Calculated properties

Crystal	Space group	Functional	Hole mass within layers [m_e]	Hole density of states mass [m_e]	Effective density of valence states at 300 K [per cm³]	Distance to the next valence band of its spin [eV]	Distance to the valence top of the other spin [eV]
RhCrCl6	C2	r2SCAN+U+rVV10	3.5	2.5	9.7e+19	0.15	0.05
C4H6CuO6	P21/c	r2SCAN+rVV10	7.2	8.3	6e+20	0.00	0.08